DFT results

An In atom (neighbours O at 2.16, 2.20, 2.21, 2.21, 2.24 and 2.34 Å; nearest metal Ga at 3.05 Å; 6.21 Å from the defect) at an O vacancy holding one H (charge 0; as H on metal; the missing O was bonded to 1 In and 2 Ga; nearest metals In at 2.1 Å, Ga at 2.1 Å, Ga at 2.2 Å, Ga at 3.1 Å and In at 3.4 Å) in amorphous ternary oxide containing indium and gallium in a mole ratio of 1 to 1 was studied in DFT (r2SCAN) (remark: a learned potential made the glass; this form is never the stable one in HSE06), where its local s spin magnetization inside the PAW sphere equals 0.004 electrons, its p-projected spin density integrated over the atomic PAW sphere equals 0.002 electrons and its d-projected spin population within the atomic PAW sphere equals 0.001 electrons. Within HSE06 on r2SCAN geometries, an In atom (neighbours O at 2.01, 2.05, 2.07 and 2.08 Å; nearest metal Ga at 3.16 Å; 3.41 Å from the defect) at an O vacancy holding one H (charge 0; as H on metal; the missing O was bonded to 3 Ga; nearest metals Ga at 1.8 Å, Ga at 2.1 Å, Ga at 2.3 Å, Zn at 2.8 Å and Ga at 3.1 Å) in amorphous In-Ga-Zn-O (In:Ga:Zn = 1:4:1) (remark: a learned potential made the glass; this form is never the stable one in HSE06) is found to have a local s spin magnetization inside the PAW sphere of 0.004 electrons, a p-projected spin density integrated over the atomic PAW sphere of 0.001 electrons and a d-projected spin population within the atomic PAW sphere of 0.000 electrons. Within DFT (r2SCAN), an O atom (neighbours Ga at 1.85 Å (which has 4 O), Ga at 1.89 Å (4 O), Ga at 1.99 Å (4 O); 2.43 Å from the defect) at an O vacancy holding one H (charge 0; as H on metal; the missing O was bonded to 3 Ga; nearest metals Ga at 1.6 Å, Ga at 1.9 Å, Ga at 2.3 Å, In at 3.3 Å and In at 3.7 Å) in amorphous ternary oxide containing indium and gallium in a mole ratio of 1 to 2 (remark: a learned potential made the glass; it may ionize in a larger cell; this form is never the stable one in HSE06) is found to have a local s spin magnetization inside the PAW sphere of 0.010 electrons and a p-projected spin density integrated over the atomic PAW sphere of 0.035 electrons. Within HSE06 on r2SCAN geometries, an In atom (neighbours O at 2.11, 2.13, 2.13, 2.16 and 2.21 Å; nearest metal Zn at 3.02 Å; 6.9 Å from the defect) at an O vacancy holding one H (charge 0; as H on metal; the missing O was bonded to 2 Ga and 1 Zn; nearest metals Ga at 1.8 Å, Ga at 1.8 Å, In at 3.0 Å, Zn at 3.1 Å and Zn at 4.0 Å) in amorphous InGaZnO4 of low density (5.24 g/cm³) (remark: a learned potential made the glass; this form is never the stable one in HSE06) is found to have a local s spin magnetization inside the PAW sphere of 0.001 electrons, a p-projected spin density integrated over the atomic PAW sphere of 0.000 electrons and a d-projected spin population within the atomic PAW sphere of 0.000 electrons. An O atom (neighbours In at 2.03 Å (which has 5 O), In at 2.08 Å (4 O), In at 2.16 Å (6 O); 3.38 Å from the defect) at an O vacancy holding one H (charge 0; as H on metal; the missing O was bonded to 3 In; nearest metals In at 2.1 Å, In at 2.1 Å, In at 2.2 Å, In at 3.1 Å and Zn at 3.5 Å) in amorphous In-Zn oxide (In:Zn = 5:1) was studied in LAK on r2SCAN geometries (remark: a learned potential made the glass; the structure isn't a minimum in HSE06; it may ionize in a larger cell; this form is never the stable one in HSE06), where its local s spin magnetization inside the PAW sphere equals 0.007 electrons and its p-projected spin density integrated over the atomic PAW sphere equals 0.105 electrons. Within LAK on r2SCAN geometries, an O atom (neighbours Zn at 1.97 Å (which has 4 O), In at 2.09 Å (5 O), In at 2.09 Å (3 O); 3.5 Å from the defect) at an O vacancy with one H 4.2 Å away (charge 0; as H on metal; the missing O was bonded to 1 In and 2 Ga; the metals nearest to the vacant site are In at 1.9 Å, Zn at 2.0 Å, In at 2.4 Å, In at 2.5 Å and Ga at 3.4 Å) in amorphous In-Ga-Zn-O (In:Ga:Zn = 4:1:1) (remark: a learned potential made the glass; the structure isn't a minimum in HSE06; this form is never the stable one in HSE06) is found to have a local s spin magnetization inside the PAW sphere of 0.004 electrons and a p-projected spin density integrated over the atomic PAW sphere of 0.065 electrons. Within LAK on r2SCAN geometries, a Ga atom (neighbours O at 1.80, 1.82, 1.83 and 1.85 Å; nearest metal Ga at 3.00 Å; 4.55 Å from the defect) at an O vacancy holding one H (charge 0; as H on metal; the missing O was bonded to 3 Ga; nearest metals Ga at 1.6 Å, Ga at 1.8 Å, Ga at 2.3 Å, Ga at 3.3 Å and Ga at 3.7 Å) in amorphous Ga2O3 (remark: a learned potential made the glass; this form is never the stable one in HSE06) is found to have a local s spin magnetization inside the PAW sphere of 0.005 electrons, a p-projected spin density integrated over the atomic PAW sphere of 0.005 electrons and a d-projected spin population within the atomic PAW sphere of 0.002 electrons. Within DFT (r2SCAN), an H atom (neighbours Ga at 1.58 Å (which has 3 O); nearest O at 2.79 and 2.84 Å) at an O vacancy holding one H (charge 0; as H on metal; the missing O was bonded to 3 Ga; nearest metals Ga at 2.2 Å, Ga at 2.3 Å, Ga at 2.4 Å, Ga at 2.7 Å and Zn at 3.0 Å) in amorphous ternary oxide containing gallium and zinc in a mole ratio of 2 to 1 (remark: a learned potential made the glass; this form is never the stable one in HSE06) is found to have a local s spin magnetization inside the PAW sphere of 0.009 electrons. A Zn atom (neighbours O at 1.91, 2.03 and 2.04 Å; H at 1.73 Å; nearest metal In at 3.13 Å; 1.58 Å from the defect) at an O vacancy holding one H (charge 0; as H on metal; the missing O was bonded to 1 In and 2 Zn; nearest metals Zn at 1.6 Å, In at 2.1 Å, In at 2.5 Å, Ga at 3.0 Å and Zn at 3.0 Å) in amorphous In-Ga-Zn-O (In:Ga:Zn = 1:1:4) was studied in DFT (r2SCAN) (remark: a learned potential made the glass; this form is never the stable one in HSE06), where its local s spin magnetization inside the PAW sphere equals -0.002 electrons, its p-projected spin density integrated over the atomic PAW sphere equals 0.003 electrons and its d-projected spin population within the atomic PAW sphere equals 0.008 electrons. Within DFT (r2SCAN), an In atom (neighbours O at 2.10, 2.12, 2.15 and 2.21 Å; H at 1.80 Å; nearest metal Zn at 3.03 Å; 1.8 Å from the defect) at an O vacancy with one H 2.4 Å away (charge 0; as H on metal; the missing O was bonded to 2 In, 1 Ga and 1 Zn; the metals nearest to the vacant site are In at 2.0 Å, In at 2.1 Å, Ga at 2.2 Å, Zn at 2.5 Å and Zn at 3.6 Å) in amorphous In-Ga-Zn-O (In:Ga:Zn = 1:3:2) (remark: a learned potential made the glass; this form is never the stable one in HSE06) is found to have a local s spin magnetization inside the PAW sphere of 0.003 electrons, a p-projected spin density integrated over the atomic PAW sphere of 0.007 electrons and a d-projected spin population within the atomic PAW sphere of 0.002 electrons. An In atom (neighbours O at 2.04, 2.09, 2.12, 2.16 and 2.17 Å; nearest metal Zn at 3.00 Å; 3.94 Å from the defect) at an O vacancy holding one H (charge 0; as H on metal; the missing O was bonded to 3 In and 1 Zn; nearest metals Zn at 1.9 Å, In at 2.0 Å, In at 2.3 Å, In at 2.6 Å and Zn at 3.7 Å) in amorphous In-Ga-Zn-O (In:Ga:Zn = 1:1:2) was studied in HSE06 on r2SCAN geometries (remark: a learned potential made the glass; it may ionize in a larger cell; this form is never the stable one in HSE06), where its local s spin magnetization inside the PAW sphere equals 0.006 electrons, its p-projected spin density integrated over the atomic PAW sphere equals 0.005 electrons and its d-projected spin population within the atomic PAW sphere equals 0.001 electrons. An O atom (neighbours Zn at 1.83 Å (which has 3 O), Zn at 1.89 Å (4 O), Zn at 2.00 Å (4 O); 2.74 Å from the defect) at an O vacancy (charge +1; the missing O was bonded to 2 In and 2 Zn; nearest metals Zn at 2.1 Å, In at 2.1 Å, Zn at 2.2 Å, In at 2.3 Å and Ga at 3.7 Å) in amorphous In-Ga-Zn oxide (In:Ga:Zn = 5:1:6) was studied in HSE06 on r2SCAN geometries (remark: a learned potential made the glass; the structure isn't a minimum in HSE06; it may ionize in a larger cell; this form is never the stable one in HSE06), where its local s spin magnetization inside the PAW sphere equals 0.006 electrons and its p-projected spin density integrated over the atomic PAW sphere equals 0.027 electrons. Within DFT (r2SCAN), a Ga atom (neighbours O at 1.86, 1.89 and 1.91 Å; H at 2.09 Å; nearest metal Zn at 3.07 Å; 2.09 Å from the defect) with the most spin in its sphere at an O vacancy holding one H (charge 0; as H on metal; the missing O was bonded to 2 Ga and 2 Zn; nearest metals Ga at 1.8 Å, Ga at 2.1 Å, Zn at 2.5 Å, Zn at 2.9 Å and Zn at 2.9 Å) in amorphous In-Ga-Zn-O (In:Ga:Zn = 1:3:6) (remark: a learned potential made the glass; this form is never the stable one in HSE06) is found to have a local s spin magnetization inside the PAW sphere of 0.076 electrons, a p-projected spin density integrated over the atomic PAW sphere of 0.079 electrons and a d-projected spin population within the atomic PAW sphere of 0.007 electrons. An In atom (neighbours O at 2.09, 2.10, 2.18, 2.21, 2.26 and 2.51 Å; nearest metal Zn at 2.96 Å; 6.87 Å from the defect) at an O vacancy holding one H (charge 0; as H on metal; the missing O was bonded to 3 In and 1 Ga; nearest metals Ga at 1.8 Å, In at 2.3 Å, In at 2.5 Å, In at 2.8 Å and In at 3.5 Å) in amorphous In-Ga-Zn-O (In:Ga:Zn = 10:1:1) was studied in DFT (r2SCAN) (remark: a learned potential made the glass; it may ionize in a larger cell; this form is never the stable one in HSE06), where its local s spin magnetization inside the PAW sphere equals 0.005 electrons, its p-projected spin density integrated over the atomic PAW sphere equals 0.004 electrons and its d-projected spin population within the atomic PAW sphere equals 0.001 electrons. An In atom (neighbours O at 2.02, 2.10 and 2.30 Å; H at 1.90 Å; nearest metal In at 3.06 Å; 1.77 Å from the defect) at an O vacancy holding one H (charge 0; as H on metal; the missing O was bonded to 3 In; nearest metals In at 1.8 Å, In at 2.3 Å, In at 2.3 Å, Zn at 3.1 Å and In at 3.5 Å) in amorphous ternary oxide containing indium and zinc in a mole ratio of 2 to 1 was studied in LAK on r2SCAN geometries (remark: a learned potential made the glass; it may ionize in a larger cell; this form is never the stable one in HSE06), where its local s spin magnetization inside the PAW sphere equals 0.026 electrons, its p-projected spin density integrated over the atomic PAW sphere equals 0.049 electrons and its d-projected spin population within the atomic PAW sphere equals 0.010 electrons. Within DFT (r2SCAN), a Ga atom (neighbours O at 1.97, 1.97, 2.00 and 2.16 Å; nearest metal Zn at 2.93 Å; 1.99 Å from the defect) with the most spin in its sphere at an O vacancy holding one H (charge 0; as H on metal; the missing O was bonded to 1 In, 1 Ga and 1 Zn; nearest metals Zn at 1.7 Å, Ga at 2.0 Å, In at 2.6 Å, Ga at 3.1 Å and Ga at 3.3 Å) in amorphous In-Ga-Zn-O (In:Ga:Zn = 1:2:1) (remark: a learned potential made the glass; it may ionize in a larger cell; this form is never the stable one in HSE06) is found to have a local s spin magnetization inside the PAW sphere of 0.158 electrons, a p-projected spin density integrated over the atomic PAW sphere of 0.099 electrons and a d-projected spin population within the atomic PAW sphere of 0.002 electrons. A Zn atom (neighbours O at 1.93, 1.95 and 1.99 Å; nearest metal Zn at 2.89 Å; 1.74 Å from the defect) at an O vacancy with one H 3.2 Å away (charge 0; as H on metal; the missing O was bonded to 2 Ga and 1 Zn; the metals nearest to the vacant site are Ga at 1.6 Å, Zn at 1.7 Å, Zn at 2.6 Å, Ga at 3.1 Å and Ga at 3.2 Å) in amorphous ternary oxide containing gallium and zinc in a mole ratio of 1 to 1 was studied in DFT (r2SCAN) (remark: a learned potential made the glass; this form is never the stable one in HSE06), where its local s spin magnetization inside the PAW sphere equals 0.027 electrons, its p-projected spin density integrated over the atomic PAW sphere equals 0.041 electrons and its d-projected spin population within the atomic PAW sphere equals 0.015 electrons. An O atom (neighbours In at 2.10 Å (which has 4 O), Zn at 2.10 Å (4 O), In at 2.14 Å (5 O), In at 2.59 Å (5 O); 2.38 Å from the defect) at an O vacancy with one H 2.4 Å away (charge 0; as H on metal; the missing O was bonded to 2 In and 1 Zn; the metals nearest to the vacant site are In at 1.8 Å, Zn at 1.8 Å, In at 2.4 Å, In at 3.1 Å and Zn at 3.7 Å) in amorphous In-Zn oxide (In:Zn = 1:2) was studied in HSE06 on r2SCAN geometries (remark: a learned potential made the glass; this form is never the stable one in HSE06), where its local s spin magnetization inside the PAW sphere equals 0.006 electrons and its p-projected spin density integrated over the atomic PAW sphere equals 0.043 electrons. An In atom (neighbours O at 2.10, 2.10, 2.11, 2.16 and 2.45 Å; nearest metal In at 3.09 Å; 4.9 Å from the defect) at an O vacancy holding one H (charge 0; as H on metal; the missing O was bonded to 1 Ga and 2 Zn; nearest metals Zn at 1.6 Å, Zn at 2.0 Å, Ga at 2.3 Å, In at 3.1 Å and Ga at 3.4 Å) in amorphous In-Ga-Zn-O (In:Ga:Zn = 5:1:3) was studied in DFT (r2SCAN) (remark: a learned potential made the glass; it may ionize in a larger cell; this form is never the stable one in HSE06), where its local s spin magnetization inside the PAW sphere equals 0.006 electrons, its p-projected spin density integrated over the atomic PAW sphere equals 0.004 electrons and its d-projected spin population within the atomic PAW sphere equals 0.003 electrons. Within LAK on r2SCAN geometries, a Ga atom (neighbours O at 1.81, 1.82, 1.88 and 1.90 Å; nearest metal Zn at 2.78 Å; 4.67 Å from the defect) at an O vacancy holding one H (charge 0; as H on metal; the missing O was bonded to 2 Ga and 1 Zn; nearest metals Zn at 1.7 Å, Ga at 2.1 Å, Ga at 2.1 Å, Ga at 3.4 Å and Zn at 3.4 Å) in amorphous Ga-Zn oxide (Ga:Zn = 1:2) (remark: a learned potential made the glass; it may ionize in a larger cell; this form is never the stable one in HSE06) is found to have a local s spin magnetization inside the PAW sphere of 0.002 electrons, a p-projected spin density integrated over the atomic PAW sphere of 0.002 electrons and a d-projected spin population within the atomic PAW sphere of 0.001 electrons. Within LAK on r2SCAN geometries, a Zn atom (neighbours O at 1.89, 2.00, 2.02 and 2.03 Å; nearest metal Zn at 2.76 Å; 5.36 Å from the defect) at an O vacancy holding one H (charge 0; as H on metal; the missing O was bonded to 2 In and 2 Zn; nearest metals In at 1.9 Å, Zn at 2.2 Å, In at 2.3 Å, Zn at 2.3 Å and In at 3.3 Å) in amorphous In-Ga-Zn-O (In:Ga:Zn = 4:2:3) (remark: a learned potential made the glass; this form is never the stable one in HSE06) is found to have a local s spin magnetization inside the PAW sphere of 0.001 electrons, a p-projected spin density integrated over the atomic PAW sphere of 0.001 electrons and a d-projected spin population within the atomic PAW sphere of 0.002 electrons. A Zn atom (neighbours O at 1.98, 2.01, 2.09 and 2.28 Å; H at 1.74 Å; nearest metal Ga at 3.19 Å; 1.74 Å from the defect) at an O vacancy with one H 2.8 Å away (charge 0; as H on metal; the missing O was bonded to 1 In, 1 Ga and 2 Zn; the metals nearest to the vacant site are Ga at 2.0 Å, In at 2.0 Å, Zn at 2.2 Å, Zn at 2.5 Å and In at 3.6 Å) in amorphous In-Ga-Zn-O (In:Ga:Zn = 3:2:1) was studied in DFT (r2SCAN) (remark: a learned potential made the glass; it may ionize in a larger cell; this form is never the stable one in HSE06), where its local s spin magnetization inside the PAW sphere equals -0.004 electrons, its p-projected spin density integrated over the atomic PAW sphere equals 0.001 electrons and its d-projected spin population within the atomic PAW sphere equals 0.012 electrons. An O atom (neighbours Ga at 1.89 Å (which has 3 O), In at 2.12 Å (5 O), In at 2.24 Å (6 O), In at 2.61 Å (6 O); 3.39 Å from the defect) at an O vacancy with one H 2.0 Å away (charge 0; as H on metal; the missing O was bonded to 1 In, 1 Ga and 1 Zn; the metals nearest to the vacant site are Ga at 1.7 Å, In at 2.3 Å, Zn at 2.6 Å, Zn at 2.9 Å and Ga at 3.4 Å) in amorphous In-Ga-Zn-O (In:Ga:Zn = 2:1:1) was studied in HSE06 on r2SCAN geometries (remark: a learned potential made the glass; this form is never the stable one in HSE06), where its local s spin magnetization inside the PAW sphere equals 0.003 electrons and its p-projected spin density integrated over the atomic PAW sphere equals 0.044 electrons. Within HSE06 on r2SCAN geometries, an O atom (neighbours Zn at 1.91 Å (which has 4 O), Zn at 1.93 Å (4 O), Zn at 1.96 Å (3 O), Zn at 2.01 Å (4 O); 5.97 Å from the defect) at an O vacancy holding one H (charge 0; as H on metal; the missing O was bonded to 4 Zn; nearest metals Zn at 1.9 Å, Zn at 2.1 Å, Zn at 2.1 Å, Zn at 2.7 Å and Zn at 3.3 Å) in amorphous ternary oxide containing indium and zinc in a mole ratio of 1 to 3 (remark: a learned potential made the glass; the structure isn't a minimum in HSE06; it may ionize in a larger cell; this form is never the stable one in HSE06) is found to have a local s spin magnetization inside the PAW sphere of 0.004 electrons and a p-projected spin density integrated over the atomic PAW sphere of 0.030 electrons.